Simulation summary

formula	space group	system	theory	remark	result
4H-SiC(0001), with one H on each top Si atom, after adsorbing 4.1 H per nm²	-	removal of one surface atom as CH4(g), 0.98 nm² cell	RPBE//r2SCAN+rVV10	not checked against measurements; a rebuilt layer, which a real surface needn't reach; an upper bound; on the hexagonally stacked one of this polytype's two terraces	minimum removal energy over the sites sampled, any ligands coming from the surface 1.38 eV
non-crystalline In–Ga–Zn oxide with [In]:[Ga]:[Zn] = 1:1:2	-	In atom (neighbours O at 2.08, 2.11 and 2.15 Å; nearest metal Zn at 2.70 Å; 2.45 Å from the defect) with the most spin in its sphere at an O vacancy holding one H (charge 0; as H on metal; the missing O was bonded to 1 In, 1 Ga and 2 Zn; nearest metals Ga at 1.8 Å, Zn at 2.3 Å, In at 2.5 Å, Zn at 2.5 Å and Ga at 3.4 Å)	DFT (r2SCAN)	not checked against measurements; a learned potential made the glass; this method's Ga and In couplings were 30 to 70% too small in two measured radicals; the isotropic part lacks core polarization; this form is never the stable one in HSE06	isotropic hyperfine parameter a for In-115 5385 MHz; principal ¹¹⁵In hyperfine coupling constant of least magnitude 5291 MHz; second-strongest principal hyperfine coupling to the indium-115 nucleus 5295 MHz; strongest principal hyperfine coupling to the indium-115 nucleus 5568 MHz
amorphous Si3N4 film surface with NH2 and NH site densities of 4.3 and 4.3 nm⁻², respectively	-	MoO2Cl2 adsorbed on a full inhibitor layer of benzoic acid (bound by PhCOOH + NH2* → C7H5O2* + NH3; 4.3 per nm²), 1.16 nm² cell, gas at 10 Pa	transition-state theory on HSE06-D3(BJ)//r2SCAN+rVV10	not checked against measurements; one patch of a glass that a learned potential made; the slab has a lower form; with estimated vibrations	lg θeq for molecular adsorption at 400 °C, with no reactions considered -9.6
clean RuAl(110) surface after uptake of 8.0 Br atoms/nm²	-	reaction Br(g) → Br(surface), 1.00 nm² cell	rev-vdW-DF2//r2SCAN+rVV10	r2SCAN+rVV10 missed its lab check; r2SCAN+rVV10's magnetism here may be an artefact	average reaction energy from zero to this coverage -3.21 eV
low-density amorphous InGaZnO4 (5.53 g/cm³)	-	O atom (bonded to 2 Ga and 1 Zn; 2.67 Å from the defect) at an O vacancy holding one H (charge -1; as H on metal; the missing O was bonded to 1 Ga and 2 Zn; nearest metals Ga at 1.6 Å, Zn at 2.4 Å, Zn at 2.8 Å, Zn at 3.3 Å and Ga at 3.3 Å)	DFT (r2SCAN)	not checked against measurements; a learned potential made the glass; metals trap two of the electrons, and in HSE06 such forms are almost never as stable as charge +1; without the cell's charged background, about 0.2 eV higher per unit of positive charge; with the core hole its sign may differ	O 1s XPS binding energy shift (initial-state approximation) referenced to the mean of all O sites in the defect-free film 0.41 eV; O 1s binding energy shift in the initial-state approximation, relative to the same atom without the defect 0.01 eV
the gas-phase reaction SnMe3(SiCl3) → SnMe3 + SiCl3	-	-	PBE0-D3(BJ)	-	Sn-L bond length in the reactant (L = leaving ligand, bound through Si) 2.573 Å; total Wiberg-Mayer bond order to the leaving ligand 0.84; relaxed stretching force constant of the bond being broken 133 N/m; atoms-in-molecules (AIM) charge on the leaving ligand in the reactant -0.31 e; non-ZPE-corrected dissociation energy to fragments in their unrelaxed geometries 298 kJ/mol
*Ru(C2H5) → *Ru + *C2H5 on Ru(10-11)	-	-	rev-vdW-DF2	an earlier saddle may be higher	ruthenium-carbon distance in the activated complex (bond being broken) 2.72 Å; ν‡ (magnitude of the imaginary frequency, fixed slab) 102 cm-1; net Bader charge of the adsorbate at the transition state -0.21 e; zero-point energy correction to the forward activation energy -0.05 eV
Zr7P4	C2/m	r2SCAN structure, axes b < c < a	LAK	-	ρλ product (constant mean free path, from the direction-averaged conductivity) 30.3 ×10⁻¹⁶ Ω m²
uncoated Cu2O(111) substrate	-	ordered monolayer of the thiol C10H5F17S (R-SH → RS* + H*, R = 1H,1H,2H,2H-perfluorodecyl, H* on a surface anion), 3.23 molecules per nm², 1 per cell	BEEF-vdW on rev-vdW-DF2 geometries	not checked against measurements; a non-stoichiometric surface may be more stable; includes a rearrangement of the surface	SAM formation energy per molecule vs the unfunctionalized surface and gas-phase precursor (negative if exothermic) -2.40 eV
GaN (wurtzite), Zn content 8.33% and Si content 8.33% of cation sites	-	(0001) film at 0% biaxial strain, one quasi-random Ga40Zn4Si4N48 cell, single domain	DFT (PBEsol)	not checked against measurements	second-order elastic constant C11 339 GPa; second-order elastic constant C12 128 GPa; second-order elastic constant C13 95 GPa; second-order elastic constant C33 373 GPa; second-order elastic constant C44 90 GPa
product complex of the vapor-phase ligand redistribution BBr3 + AlH(CH3)2 → BHBr2 + Al(CH3)2Br	-	singlet	ωB97X-D3(BJ)	-	distance between the Al and Br atoms that become bonded in the reaction 2.46 Å; Mayer bond index of the Al-Br bond that the reaction creates 0.59
lone V atom on a substrate-free pristine 1H-MoTe2 single layer	-	-	RPBE on r2SCAN+rVV10 geometries	not checked against measurements; assumes that the spin changes freely	Eb for penetration through the sheet, from the most stable site 3.10 eV